Computed values

- SnTa$_4$C$_2$Se in P$\bar{6}$m2: WC theoretical energy gap 0.00 eV
- Hg$_3$ZnS$_2$Se$_2$ in Fmm2: PET-OMat-S (machine-learned potential) cell volume per atom 26.9 Å^3/atom
- Ba6Re2N6O in R-3: BLYP magnetic moment 0.00 Bohr magnetons per atom
- Fe$_2$Si in P$\bar{6}$2m: WC density of states within about 0.2 eV of the Fermi energy 0.680 states/eV per atom, spin polarisation in the vicinity of the Fermi level -51.97 %, maximum local spin moment 2.131 μ_B